{"compound": "intermediate in the aqueous cleavage of the Ti-O bond of Ti(OSiH3)2(OH)-OSiH3 (a cluster model of a silicate of Ti) by HCl", "system": "3 further explicit waters, etchant at 1 mol/L, its parts already together, a path on which the metal first binds the new group; at this point: with the bond whole and a new group other than water on the metal", "method": "B3LYP-D4/C-PCM", "internuclear distance of the scissile Ti–O bond to the leaving group [angstrom]": 2.181, "new Ti–Cl bond length [angstrom]": 2.466, "angle between the newly formed bond and the leaving-group bond [deg]": 82}
{"compound": "TiO2 cluster model Ti(OH)3-OTi(OH)3 in the intermediate state of its Ti–O bond-breaking reaction with NH3 in water", "system": "3 further explicit waters, etchant at 1 mol/L, a path on which the metal first binds the new group; at this point: with the bond whole and a new group other than water on the metal", "method": "B3LYP-D4/C-PCM", "internuclear distance of the scissile Ti–O bond to the leaving group [angstrom]": 1.950, "new Ti–N bond length [angstrom]": 2.222, "angle between the newly formed bond and the leaving-group bond [deg]": 155}
{"compound": "gas-phase ligand exchange Ti(CH3CH(CH3)O)4 + Si2H6 → TiH(CH3CH(CH3)O)3 + CH3CH(CH3)OSiH2SiH3", "method": "ωB97X-D3(BJ)", "length of the first reactant's titanium–oxygen bond undergoing reaction [angstrom]": 1.80, "Mayer's bond order for the reacting titanium-oxygen bond in the first-listed reactant": 0.97, "Hirshfeld partial charge on the Ti atom of the first reactant [e]": 0.60, "second reactant's reacting Si–H bond length [angstrom]": 1.49, "Si–H Mayer bond order in the second reactant (reacting bond)": 0.95, "Hirshfeld charge q(Si) at the reaction centre of the second reactant [e]": 0.2}
{"compound": "third intermediate in the aqueous cleavage of the Ti-O bond of Ti(OH)F2-OTi(OH)3 (a cluster model of TiO2) by H2O2 (keeping its O-O bond)", "system": "3 further explicit waters, etchant at 1 mol/L, a path on which the metal first binds the new group; at this point: with the bond whole and a new group other than water on the metal", "method": "B3LYP-D4/C-PCM", "internuclear distance of the scissile Ti–O bond to the leaving group [angstrom]": 1.909}